Calculated properties

PtSb (platinum antimonide) [P2_1/m]
functional: r²SCAN
interband ε2 (0.5 eV): 48
interband ε2 (0.75 eV): 38
interband ε2 (1 eV): 32
interband ε2 (1.25 eV): 26
interband ε2 (1.5 eV): 23
interband ε2 (2 eV): 21

Sc6SiS5 [C2/m]
functional: r²SCAN
interband ε2 (0.5 eV): 33
interband ε2 (0.75 eV): 9.0
interband ε2 (1 eV): 3.7
interband ε2 (1.25 eV): 2.3
interband ε2 (1.5 eV): 1.8
interband ε2 (2 eV): 3.6

Zr-Ir-Zn compound Zr2IrZn [P2_1/m]
functional: r²SCAN
interband ε2 (0.5 eV): 62
interband ε2 (0.75 eV): 48
interband ε2 (1 eV): 38
interband ε2 (1.25 eV): 32
interband ε2 (1.5 eV): 28
interband ε2 (2 eV): 21

Ta3PtN (tantalum platinum nitride) [Cmcm]
functional: r²SCAN
interband ε2 (3 eV): 17
interband ε2 (5 eV): 11

CaScTe2 (calcium scandium telluride) [R-3m]
functional: r2SCAN+rVV10
interband ε2 (3 eV): 5.0
interband ε2 (5 eV): 9.1

NbTcSi (niobium technetium silicide) [P-62m]
functional: r²SCAN
interband ε2 (3 eV): 29
interband ε2 (5 eV): 11

Ag-Zn-Ga compound Ag4ZnGa4 [I4/mmm]
functional: r²SCAN
interband ε2 (0.5 eV): 100
interband ε2 (0.75 eV): 106
interband ε2 (1 eV): 80
interband ε2 (1.25 eV): 59
interband ε2 (1.5 eV): 46
interband ε2 (2 eV): 22

Ba-Pd-Au compound Ba2PdAu [P4/mmm]
functional: r²SCAN
interband ε2 (0.5 eV): 8.1
interband ε2 (0.75 eV): 8.0
interband ε2 (1 eV): 1.1
interband ε2 (1.25 eV): 3.1
interband ε2 (1.5 eV): 8.0
interband ε2 (2 eV): 14

ZrCu2Zn3 [P6/mmm]
functional: r²SCAN
interband ε2 (0.5 eV): 84
interband ε2 (0.75 eV): 49
interband ε2 (1 eV): 36
interband ε2 (1.25 eV): 34
interband ε2 (1.5 eV): 26
interband ε2 (2 eV): 13

La2Ni2SbAs [P-6m2]
functional: r²SCAN
interband ε2 (3 eV): 9.1
interband ε2 (5 eV): 12

Pt-In compound Pt5In [C2/m]
functional: r²SCAN
interband ε2 (3 eV): 10
interband ε2 (5 eV): 5.7

IPdTe [P4_2/mmc]
functional: r2SCAN+rVV10
interband ε2 (0.5 eV): 16
interband ε2 (0.75 eV): 7.5
interband ε2 (1 eV): 2.8
interband ε2 (1.25 eV): 3.0
interband ε2 (1.5 eV): 7.8
interband ε2 (2 eV): 15

Y-Rh-Ga compound Y5Rh4Ga [P4/mmm]
functional: r²SCAN
interband ε2 (0.5 eV): 75
interband ε2 (0.75 eV): 56
interband ε2 (1 eV): 32
interband ε2 (1.25 eV): 25
interband ε2 (1.5 eV): 17
interband ε2 (2 eV): 11

Ti-Rh-Ir-Ga compound Ti3Rh2IrGa3 [P-62m]
functional: r²SCAN
interband ε2 (3 eV): 20
interband ε2 (5 eV): 12

Ni-Pt-Ag compound Ni4Pt5Ag [P4/mmm]
functional: r²SCAN
interband ε2 (3 eV): 11
interband ε2 (5 eV): 5.1

Ba-Cu compound Ba2Cu [I4/mmm]
functional: r2SCAN+rVV10
interband ε2 (3 eV): 8.0
interband ε2 (5 eV): 3.3

O6SbSe2 [R3]
functional: r2SCAN+rVV10
interband ε2 (3 eV): 3.1
interband ε2 (5 eV): 2.5

LaCuAg [C2/m]
functional: r²SCAN
interband ε2 (3 eV): 9.8
interband ε2 (5 eV): 5.5

Y2Pd3AgGe4 (yttrium palladium silver germanide) [P-4m2]
functional: r²SCAN
interband ε2 (3 eV): 9.8
interband ε2 (5 eV): 7.3

Nb4AuZnC2 (niobium gold zinc carbide) [P-6m2]
functional: r²SCAN
interband ε2 (3 eV): 19
interband ε2 (5 eV): 8.5

Au-Ag-In compound Au2AgIn [Fm-3m]
functional: r²SCAN
interband ε2 (0.5 eV): 82
interband ε2 (0.75 eV): 32
interband ε2 (1 eV): 11
interband ε2 (1.25 eV): 7.2
interband ε2 (1.5 eV): 6.9
interband ε2 (2 eV): 15

Cu3MnSe4 (copper manganese selenide) [P-43m]
functional: r²SCAN
interband ε2 (0.5 eV): 15
interband ε2 (0.75 eV): 15
interband ε2 (1 eV): 9.8
interband ε2 (1.25 eV): 6.4
interband ε2 (1.5 eV): 2.9
interband ε2 (2 eV): 2.9

Sr4Tl2N (strontium thallium nitride) [I4_1/amd]
functional: r²SCAN
interband ε2 (0.5 eV): 8.5
interband ε2 (0.75 eV): 13
interband ε2 (1 eV): 16
interband ε2 (1.25 eV): 16
interband ε2 (1.5 eV): 18
interband ε2 (2 eV): 17

Mg-Ni-In compound Mg4NiIn [Immm]
functional: r²SCAN
interband ε2 (0.5 eV): 67
interband ε2 (0.75 eV): 41
interband ε2 (1 eV): 62
interband ε2 (1.25 eV): 65
interband ε2 (1.5 eV): 46
interband ε2 (2 eV): 25